According to DFT-r2SCAN, LaScGa (Cmcm) has a magnetisation of 0.17 T and a spin polarisation at Fermi level of 47 %.

According to r2SCAN+U, trigonal LaCrMoO6 (P-31c) has a magnetisation of 0.30 T.

At the DFT-r2SCAN level, triclinic EuMoO4Cl (P-1) shows a magnetisation of 0.55 T.

According to DFT-r2SCAN, LuPu2O6 (Immm) has a magnetisation of 0.73 T and a spin polarisation at Fermi level of 100 %.

According to r2SCAN+rVV10, tetragonal Am2Bi (I4/mmm) has a magnetisation of 1.77 T and a spin polarisation at Fermi level of 76 %.

According to DFT-r2SCAN, Bi2Cu5B4O14 (P-1) has a magnetisation of 0.039 T.

At the DFT-r2SCAN level, tetragonal Cu4MnTe4 (I-42m) shows a magnetisation of 0.20 T and a spin polarisation at Fermi level of 31 %.

At the r2SCAN+U+rVV10 level, Na2MnNpCl8 (P2/m) shows a magnetisation of 0.30 T.

At the r2SCAN+U level, trigonal SrUNbO6 (P-31c) shows a magnetisation of 0.083 T.

According to DFT-r2SCAN, monoclinic Sr2BiMgO6 (P21/c) has a magnetisation of 0.086 T and a spin polarisation at Fermi level of -100 %.

At the r2SCAN+U+rVV10 level, triclinic Tl3Co2Br8 (P-1) shows a magnetisation of 0.14 T and a spin polarisation at Fermi level of 51 %.

According to DFT-r2SCAN, cubic CuNi5Se8 (F-43m) has a magnetisation of 0.071 T and a spin polarisation at Fermi level of 67 %.

At the r2SCAN+rVV10 level, C12H12N10NiO4S2 (P-1) shows a magnetisation of 0.052 T.

At the DFT-r2SCAN level, Ca8Al2Bi (Immm) shows a magnetisation of 0.054 T and a spin polarisation at Fermi level of 1 %.

According to DFT-r2SCAN, Ce2BeSiC (P21/m) has a magnetisation of 0.21 T and a spin polarisation at Fermi level of 72 %.

According to r2SCAN+U, monoclinic BaVMoO6 (C2) has a magnetisation of 0.089 T.